DFT results

harmonic transition-state theory on optB88-vdW//rev-vdW-DF2 gives the reaction CH2CH* → CH2C* + H* on Ru(10-11) (remark: the same calculation in rev-vdW-DF2 missed its lab check on barriers) a decadic logarithm of the forward rate coefficient in s⁻¹ at 200 °C of 11.9, a decadic logarithm of the forward rate coefficient in s⁻¹ at 300 °C of 12.2, a decadic logarithm of the forward rate coefficient in s⁻¹ at 400 °C of 12.3 and a log10 of the reverse rate constant in s⁻¹ at 300 °C, per site at unit coverages of 6.3. harmonic transition-state theory on rev-vdW-DF2 predicts that MoOF4(a) + SiH3(a) → MoOF3(a) + SiH3F(a) on a Mo(110) surface (remark: this method missed its lab check on barriers) has a log10 of the forward rate constant in site⁻¹ s⁻¹ at 200 °C and unit coverages of 8.0, a log10 of the forward rate constant in site⁻¹ s⁻¹ at 300 °C and unit coverages of 8.9, a log10 of the forward rate constant in site⁻¹ s⁻¹ at 400 °C and unit coverages of 9.4 and a log10 of the reverse rate constant in s⁻¹ at 300 °C, per site at unit coverages of 2.0. harmonic transition-state theory on rev-vdW-DF2 predicts that BH2OC(CH3)(CHC(CH3)(O))* → acac* + BH2* on Rh(211) (acac: acetylacetonate) (remark: this method missed its lab check on barriers) has a decadic logarithm of the forward rate coefficient in s⁻¹ at 200 °C of 4.7, a decadic logarithm of the forward rate coefficient in s⁻¹ at 300 °C of 6.2, a decadic logarithm of the forward rate coefficient in s⁻¹ at 400 °C of 7.3, a log10 of the reverse rate constant in s⁻¹ at 300 °C, per site at unit coverages of 5.0 and a log₁₀ of the surface reaction probability per collision from the gas phase at 300 °C of 0.0. harmonic transition-state theory on optB88-vdW//rev-vdW-DF2 gives SiH(CH3)2* dissociation to Si(CH3)2* + H* at the (111) surface of iridium (remark: the same calculation in rev-vdW-DF2 missed its lab check on barriers; no saddle was found on the path) a decadic logarithm of the forward rate coefficient in s⁻¹ at 200 °C of 13.0, a decadic logarithm of the forward rate coefficient in s⁻¹ at 300 °C of 13.1, a decadic logarithm of the forward rate coefficient in s⁻¹ at 400 °C of 13.1 and a log10 of the reverse rate constant in s⁻¹ at 300 °C, per site at unit coverages of 4.0.